Crystal, Symmetry, System, Functional, ΔEf [eV atom⁻¹]
Mo₃Ag intermetallic, "Cmmm, No. 65", -, r²SCAN, 0.3
ordered Zn₀.₅Cd₀.₅Se, "Cm, No. 8", -, GGA-PBEsol, -0.6
ordered YSc₀.₅In₀.₅N₂, "R3̄m, No. 166", -, PET-OMAD-S (machine-learned potential), -1.4
TaTiC, R3m, -, GGA-PBE, -0.6
nickel tin phosphide (Ni₃Sn₂P₂), "R3̄m, No. 166", -, GGA-PBEsol, -0.3
Ta2W3, R-3m, -, PET-OMat-S (machine-learned potential), -0.1
scandium yttrium nitride (ScYN₂), "R3m, No. 160", -, GGA-PBEsol, -1.6
MoRu2Al, Fm-3m, -, r²SCAN, -0.4
ordered Zr₀.₇₅Ti₀.₂₅N, "Cmmm, No. 65", -, GGA-PBEsol, -1.9
ordered Li₂Se₀.₅S₀.₅, "R3̄m, No. 166", 2 + 2 superlattice, GGA-PBEsol, -1.3
zirconium scandium nitride (ZrScN₂), "Pmmn, No. 59", 2 + 2 superlattice, PET-OMat-S (machine-learned potential), -1.9
tantalum niobium carbide (TaNbC), "P3m1, No. 156", -, PET-OMAD-S (machine-learned potential), -0.6